DFT results

HSE06 predicts that the (100) surface of HgCd2Te3 [Pmn2_1, #31] (6.9 Å film) has a surface energy of 0.22 J/m².
r²SCAN gives the (001) surface of Zr2VMnGe2 [P-4m2] (21.2 Å film) (remark: doubtful: it includes the strain energy of another functional's geometry) a surface energy of 2.01 J/m².
PET-OMat-S (machine-learned potential) gives the (110) surface of ZnRu2Y3 [P4/mmm, #123] (9.6 Å film) a surface energy of 1.24 J/m².
HSE06 gives the (110) surface of OsAcRb2O6 [Fm-3m, #225] (12.3 Å film) (remark: doubtful: it includes the strain energy of another functional's geometry) a surface energy of 0.70 J/m².
HSEsol predicts that the (10-11) surface of ilmenite-type ZnGeO3 [R-3] (8.2 Å film) (remark: doubtful: it includes the strain energy of another functional's geometry) has a surface energy of 1.56 J/m².
MACE-MPA-0 (machine-learned potential) gives the (010) surface of Ni6PdCo3 [P2_1/m, #11] (3.5 Å film) a surface energy of 2.13 J/m².
BEEF-vdW predicts that the (100) surface of Ir2Zr2La [I4/mmm, #139] (4.5 Å film) (remark: doubtful: it includes the strain energy of another functional's geometry) has a surface energy of 1.46 J/m².
HISS predicts that the (11-20) surface of InSnBr3 [R3c] (11.9 Å film) (remark: doubtful: it includes the strain energy of another functional's geometry) has a surface energy of 0.07 J/m².
rev-vdW-DF2 predicts that the (110) surface of Al2PdLa2 [C2/m, #12] (8.4 Å film) (remark: doubtful: it includes the strain energy of another functional's geometry) has a surface energy of 1.20 J/m².
PBEsol gives the (11-20) surface of Ga2Pt2CaBa [P-3m1, #164] (8.8 Å film) a surface energy of 0.85 J/m².
HSEsol predicts that the (10-11) surface of GaIn2Sr4 [R-3m, #166] (4.8 Å film) (remark: doubtful: it includes the strain energy of another functional's geometry) has a surface energy of 0.64 J/m².
HSE06 gives the (110) surface of AlRh4 [I4/m, #87] (12.6 Å film) (remark: doubtful: it includes the strain energy of another functional's geometry) a surface energy of 2.53 J/m².